Compound & Space group & Case & Theory & Remark & Result & experiment \\
\hline
BaIn2Te2S2 & Cccm & - & derived from AMSET without the carriers' screening of phonons (r2SCAN's bands fitted to HSE06's, with spin-orbit coupling), and from the phonons' Boltzmann equation (r2SCAN) & - & peak figure of merit with electrons at 600 K for the lattice scaled from 300 K 0.465 & - \\
Mg3CdSe4 & P-43m & - & Boltzmann equation in r2SCAN+rVV10 & - & share of the lattice thermal conductivity that is tunnelling between modes at 300 K by the Boltzmann equation in r2SCAN 1.50 %; ratio of the best direction's lattice thermal conductivity to the worst's at 300 K by the Boltzmann equation in r2SCAN 1.00; lattice thermal conductivity in its worst direction at 300 K by the Boltzmann equation in r2SCAN 8.50 W/(m K); mean width of the phonons, as a share of their frequency, at 300 K by the Boltzmann equation in r2SCAN 0.84 %; mean lattice thermal conductivity in r2SCAN with dispersion forces at 300 K 8.5 W/(m K) & - \\
TlAsO4 & I41/a & (001) surface & r2SCAN+rVV10 & - & ionization potential 8.26 eV & - \\
(31$\bar{2}$)-oriented α-AgSbS$_2$ surface & C2/c, no. 15 & - & r2SCAN+rVV10 & - & surface energy 0.45 J/m2 & - \\
SmNi2Sb2 & P4/nmm & - & r2SCAN+rVV10 & - & formation energy -0.68 eV/atom & - \\
CaNd2ZrN4 & Fmm2 & - & r2SCAN & - & volume 15.7 Å³/atom & - \\
orthorhombic BaCu$_3$O$_4$ & Cmmm, no. 65 & - & Boltzmann equation in r2SCAN+U & - & share of the lattice thermal conductivity that is tunnelling between modes at 300 K by the Boltzmann equation in r2SCAN+U 6.48 %; mean width of the phonons, as a share of their frequency, at 300 K by the Boltzmann equation in r2SCAN+U 2.63 % & - \\
(20$\bar{1}$)-oriented monoclinic YMo$_2$SbO$_9$ surface & C2/c, no. 15 & - & r2SCAN+rVV10 & - & surface energy 0.66 J/m2 & - \\
(210)-oriented cubic ordered RbIn$_{0.5}$Al$_{0.5}$F$_3$ surface & Fm$\bar{3}$m, no. 225 & - & r2SCAN & - & surface energy 0.27 J/m2 & - \\
monoclinic Ge$_2$Te$_3$ & C2/m, no. 12 & - & r2SCAN+U+rVV10 & - & formation energy 0.00 eV/atom & - \\
orthorhombic BiSc$_3$Te$_2$ & Immm, no. 71 & - & Eliashberg theory (on r2SCAN's linear response, with PBEsol's spin-orbit correction) & - & Sommerfeld coefficient γ in r2SCAN, with any correction for spin-orbit coupling 13.02 mJ/(mol K²); superconducting temperature by anisotropic Eliashberg theory in r2SCAN, with any correction for spin-orbit coupling 0.7 K; electron-phonon coupling λ 0.46; superconducting temperature by isotropic Eliashberg theory 0.6 K; London penetration depth without defects in r2SCAN, with any correction for spin-orbit coupling 58 nm; coherence length without defects 770 nm & - \\
defect chalcopyrite ZnGa$_2$S$_4$ & - & - & r2SCAN+rVV10 & - & density 3.84 g/cm³; energy above competing phases -32 meV/atom; cohesive energy 3.76 eV/atom & density = 3.8 g/cm³ (defect chalcopyrite, structure assignment uncertain) \\
rhombohedral Sb2Se3 & R-3m & start: r²SCAN & G0W0@r2SCAN & - & least direct gap by G0W0 from r2SCAN 0.40 eV; excess of the least direct gap over the band gap by G0W0 from r2SCAN 0.00 eV & Sb2Se3 (phase not stated): smallest direct gap = 1.17 eV (polycrystal, stoichiometric) \\
6H-BaFeO3 & P63/mmc & - & Meep, on r2SCAN & - & wire-grid extinction ratio at 365 nm 14.9 dB; wire-grid transmittance at 365 nm 63 % & - \\
cubic Sr$_3$Ir$_4$Ga$_4$ & I$\bar{4}$3m, no. 217 & - & r2SCAN & - & shear modulus 46 GPa; Young's modulus 121 GPa & - \\
rhombohedral IrCu$_3$ & R$\bar{3}$m, no. 166 & - & r2SCAN & - & magnetic moment 0.00 μB/atom & - \\
(301)-oriented tetragonal IrTaO$_4$ surface & I4$_1$md, no. 109 & - & r2SCAN & may be polar & surface energy 1.74 J/m2 & - \\
TlNi3O6 & C2/m & - & r2SCAN & - & formation energy -0.96 eV/atom & - \\
rhombohedral YGaTe$_2$ & R$\bar{3}$m, no. 166 & - & r2SCAN+rVV10 & - & formation energy -1.06 eV/atom & - \\
Sr2LaSi4 & Immm & - & r2SCAN & - & resistivity at 300 K of a square wire 8 nm wide in r2SCAN, with any correction for spin-orbit coupling 54.8 μΩ cm; Drude lifetime of the electrons at 300 K in r2SCAN, with any correction for spin-orbit coupling 6.9 fs; phonon-limited resistivity at 77 K by Ziman's formula in r2SCAN, with any correction for spin-orbit coupling 10.91 μΩ cm; plasma energy in r2SCAN 3.23 eV; rise of the phonon-limited resistivity with temperature at 300 K in r2SCAN, with any correction for spin-orbit coupling 0.367 % per K; ratio of the highest to the lowest resistivity by direction in r2SCAN, with any correction for spin-orbit coupling 2.80 & - \\
(110)-oriented orthorhombic Fe$_6$BC surface & Pmc2$_1$, no. 26 & - & r2SCAN & - & work function 4.11 eV & - \\
trigonal Sc$_3$Sb$_2$Se & P$\bar{3}$m1, no. 164 & - & r2SCAN & - & formation energy -1.34 eV/atom & - \\
orthorhombic BaAg$_2$GeS$_4$ & I222, no. 23 & - & r2SCAN+rVV10 & - & shear modulus 19 GPa; Young's modulus 51 GPa & - \\
rhombohedral LuMoC$_2$ & R$\bar{3}$m, no. 166 & - & r2SCAN & - & shear modulus 177 GPa; Young's modulus 426 GPa & - \\